{"formula": "orthorhombic germanium ditelluride (GeTe2)", "sg": "Ibam", "xc": "r²SCAN+rVV10", "lightness in the CIE L*a*b* color space": 64, "CIELAB a*": -1, "b* value": 0.00, "C*": 2}
{"formula": "tetragonal copper tungsten selenide (Cu2WSe4)", "sg": "P-42m", "xc": "r²SCAN+rVV10", "electron mass m* in the basal (ab) plane [m0]": 1.2, "effective mass of electrons along the crystallographic c axis [m0]": 0.67}
{"formula": "monoclinic Y4Zn2S", "sg": "C2/m", "xc": "r2SCAN", "Zn–Zn nearest-neighbor distance [Å]": 2.68, "Y–S nearest-neighbor distance [Å]": 2.70}
{"formula": "monoclinic Na9U3Si4O20F2", "sg": "P2/m", "xc": "r²SCAN+U shifted to the HSE06 gap", "refractive index along the b axis at 589 nm": 1.67, "principal refractive index at 589 nm (32° from a)": 1.71, "RI at 589 nm (27° from the c axis)": 1.75}
{"formula": "cubic molybdenum hexafluoride", "sg": "Im-3m", "xc": "r²SCAN+rVV10 shifted to the HSE06 gap", "direct absorption onset at α = 10 μm⁻¹ [eV]": 6.54, "absorption coefficient at 589 nm from direct transitions [per μm]": 0.00, "ideal solar cell efficiency for a 0.5 μm thick absorber with direct absorption only [%]": 0.0}
{"formula": "Rb2SrCeBr8", "sg": "P2/m", "xc": "r²SCAN+rVV10", "distance to the convex hull [meV per atom]": 104, "energy of cohesion [eV atom⁻¹]": 3.60, "ρ [g/cm3]": 3.61}
{"formula": "triclinic Ca2TiMoO6", "sg": "P-1", "xc": "r²SCAN+U shifted to the HSE06 gap", "direct absorption onset at α = 10 μm⁻¹ [eV]": 1.57, "ideal solar cell efficiency for a 0.5 μm thick absorber with direct absorption only [%]": 29.8}
{"formula": "trigonal LaYIr2Ga2", "sg": "P-3m1", "xc": "r2SCAN", "K0 [GPa]": 110}